Simulation summary

[mTASK] Ag₂ZnSnSTe₃ [Cm, #8] (remark: doubtful): electron effective mass = 0.10 m_e